First-principles data

| formula | space group | system | expt. | method | remark | E$_{vac}$ − E$_{CBM}$ [eV] |
|---|---|---|---|---|---|---|
| NiSeO3 | Pnma | (110) surface, ending in half a plane of Se2O2 over O, from the bulk band edges | - | r2SCAN+U | - | 3.49 |
| BaLaAgSe3 | Cmcm | (011) surface, ending in Ag over Se, from the bulk band edges | - | hybrid DFT (HSE06) | - | 3.62 |
| Nd$_2$Te$_3$ | Pnma | (001)-oriented surface, terminated by a half layer of Nd over Te, from the bulk band edges | - | r2SCAN+rVV10 | 4f levels left out | 4.24 |
| Cu2(PO4)F | C2/c | (001) surface, ending in half a plane of Cu over OF, 2 O, Cu, O, P, P, O, Cu, 2 O, OF, 2 Cu and OF, from the bulk band edges | - | DFT (r2SCAN) | - | 5.87 |
| SnS$_2$ | R$\bar{3}$m | (0001)-oriented surface, terminated by S over Sn, from the bulk band edges | SnS2 (P-3m1): electron affinity 4.16 eV (single crystal, 300 K, slight surface contamination, possible band bending, XPS and IPES) | hybrid DFT (HSE06) | - | 5.05 |
| wollastonite (CaSiO$_3$) | P$\bar{1}$ | (10$\bar{1}$)-oriented surface, terminated by O (out of Ca$_2$O) over 2 Ca (out of Ca$_2$O) and O, from the bulk band edges | - | hybrid DFT (HSE06) | - | 0.12 |
| Ca$_2$Ta$_2$O$_7$ | C2/m | (021)-oriented surface, terminated by O over O, from the bulk band edges | - | hybrid DFT (HSE06) | - | 2.50 |
| Cu2InAlSe4 | I-4 | (101) surface, ending in Cu over Se, from the bulk band edges | - | DFT (r2SCAN) | - | 4.49 |
| Mg(ClO$_4$)$_2$·2H$_2$O | C2/m | (20$\bar{1}$)-oriented surface, terminated by 2 H over O, from the bulk band edges | - | r2SCAN+rVV10 | - | 1.71 |
| ordered Ba$_{0.75}$Sr$_{0.25}$S | P4/mmm | (111)-oriented surface, terminated by BaS over BaS and SrS, from the bulk band edges | - | hybrid DFT (HSE06) | - | 1.85 |
| ScIn(PO4)2 | I-4m2 | (110) surface, ending in 2 O over InP, from the bulk band edges | - | hybrid DFT (HSE06) | - | 3.30 |
| beta-BiFeO$_3$ | Pnma | (100)-oriented surface, terminated by 2 O over Bi, from the bulk band edges | - | r2SCAN+U | - | 3.76 |